Computed values

Compound, Symmetry, System, Functional, Remark, Result
interstitial O in a non-crystalline In-Ga-Zn mixed oxide (In:Ga:Zn = 2:1:1 by moles of metal), -, "site whose relaxed q = 0 state is a peroxy group, bonds in Å: first O to Ga 2.05, In 2.49 and In 2.60, second O to In 2.15 and 2.21", HISS, "a learned potential made the glass; not checked against measurements, and a related check on crystals missed; a single hole may be bound too weakly; one site in one model; a lower form of another sort isn't counted", transition level below conduction band (-1/-2) 2.06 eV; transition level above valence band (-1/-2) 1.17 eV
4H-SiC, P63mc, "Cl on C's site next to P on C's site, 4H polytype, charge -1, spin 1/2, on the hexagonal site of C and the quasi-cubic site of C, about C1 symmetry, nucleus: C with 4 Si at 1.84 to 1.89 Å, 1.84 Å from the atom with the most spin", DD-PBE0 on HSE06 geometries, probably depends on the cell's size, isotropic ¹³C hyperfine coupling a 21.8 MHz; axial ¹³C hyperfine coupling b (A∥ = a + 2b) 1.81 MHz; net spin on the atom (in its Voronoi cell) 0.027 electrons
SiCl3OCH3* → SiCl2OCH3* + Cl* step on ZrSi2(021) with Si termination and axes c < a < b, -, -, optB88-vdW//rev-vdW-DF2, "the same calculation in rev-vdW-DF2 missed its lab check; an adsorbed state has a lower form, perhaps behind a barrier; the saddle is mainly another motion than the bond's breaking", activation barrier from the adsorbed reactant 0.25 eV
ferroelectric orthorhombic (Pca2_1) ZrO2 (001) film sandwiched between short-circuited NiO2-terminated LaNiO3(001) electrodes, -, "film of 8 cation planes, cubic perovskite LaNiO3 strained to match the film, sharp interfaces with a single domain, polarization referenced to cubic fluorite", LDA on r²SCAN+rVV10 geometries, "the same calculation in r2SCAN+rVV10 missed its lab check; the electrode is strained by up to 5.7%; an electrode reconstructed; sensitive to spin; carriers spilled into the film in r2SCAN+rVV10, so barriers and fields reflect a pinned band edge, not the interface; includes any change in the interface's bonding", change in the electron barrier on polarization switching (pointing away from the electrode minus toward it) -0.04 eV